Calculated properties

hydroxylated α-cristobalite SiO₂(101) (single silanols, 4.9 OH/nm²), band of the C-O stretch of O bonded to C and Hf (mixed with the rock of CH3 bonded to C; the higher in wavenumber of 2 such; one mode per cell) at the reacting site after the step O-H* + Hf(OiPr)4 → O-Hf(OiPr)3* + iPrOH, 1.6 nm² cell by r²SCAN+rVV10 (remark: such values missed their lab check in r2SCAN+rVV10; the product may have lower forms) → harmonic wavenumber 1167 cm-1